Simulation summary

the gas-phase DEA channel PH2(CF3) + e⁻ → PH2 + CF3⁻ was studied in r2SCAN-D4//ωB97X-D3(BJ) (remark: not checked against measurements), where its thermochemical threshold at 0 K equals 1.31 eV.